The reaction O-[C3H9Si]* + CoCp(CO)2 → O-Co(CO)2* + [C3H9Si]C5H5 (CoCp(CO)2 = dicarbonyl(cyclopentadienyl)cobalt) at a full inhibitor layer of (dimethylamino)trimethylsilane (bound by SiMe3(NMe2) + H* → SiC3H9* + C2H7N; 2.8 per nm²), less one molecule per cell, on a-SiO2 (4.1 OH/nm²) (surface cell area 1.45 nm², p = 10 Pa) was studied in transition-state theory on rev-vdW-DF2//r²SCAN+rVV10 (remark: not checked against measurements; from a constrained structure, not a true saddle; one patch of a glass that a learned potential made; the final products' energy is unknown; the slab has a lower form; with estimated vibrations), where its log₁₀ of the net reaction rate per surface site (s⁻¹) at 150 °C, side reactions ignored equals -43.4, its log₁₀ of the net reaction rate per surface site (s⁻¹) at 250 °C, side reactions ignored equals -35.2 and its log₁₀ of the net reaction rate per surface site (s⁻¹) at 350 °C, side reactions ignored equals -29.6. Within transition-state theory on r²SCAN+rVV10, the reaction Ru(EtCp)2 → C14H17Ru* + H* (by C-H scission, on the surface's metal atoms; Ru(EtCp)2 = bis(ethylcyclopentadienyl)ruthenium) at a full inhibitor layer of pentanenitrile (bound by BuCN → C5H8N* + ½ H2; 2.8 per nm²), less one molecule per cell, on bare TiN(100) surface (surface cell area 1.78 nm², p = 10 Pa) (remark: not checked against measurements; assumes that the H is carried off; its electronic state is in doubt; no saddle was found; other bonds change too; the products lie above the transition state; with estimated vibrations) is found to have a log₁₀ of the net reaction rate per surface site (s⁻¹) at 150 °C, side reactions ignored of -4.2, a log₁₀ of the net reaction rate per surface site (s⁻¹) at 250 °C, side reactions ignored of -2.5 and a log₁₀ of the net reaction rate per surface site (s⁻¹) at 350 °C, side reactions ignored of -2.2.